Simulation summary

monoclinic Y5LuN6 in C2/m, No. 12 / HSE06 hybrid DFT / calculated E_g 1.08 eV